Calculated properties

Q: What does DFT-HSE06 give for VO2 in C2 (remark: the magnetic order is undecided)?
A: The magnetization M is 0.33 Bohr magnetons per atom.

Task: estimate the DFT-r2SCAN result for the (010) surface of Y5In2O2 in Imma.
Answer: surface energy per unit area 0.92 J/m^2

Task: estimate the r2SCAN, intrinsic part, bands filled at 300 K result for C1 Sc1 Ta1 in Pmmn.
Answer: r2SCAN spin Hall conductivity with spin polarization parallel to the spin current 179 ħ/e S/cm and spin Hall conductivity (r2SCAN) -221 ħ/e S/cm

Task: estimate the DFT-HSE06 result for tetragonal LaVO4 in I41/amd.
Answer: lattice thermal conductivity (LTC) along the highest-LTC direction, HSE06-BTE, 300 K 10.04 W/m·K